DFT results

1. three-coordinate oxygen vacancy neighboring titanium in the polar HfO<sub>2</sub> polymorph at a relative chemical potential Δμ(O) of −2 eV: VASP (PBEsol, Makov-Payne) energy depth of the first captured electron 1.90 eV, optical trap depth of the first electron 2.71 eV, U_eff 0.583 eV, E<sub>binding</sub> 0.506 eV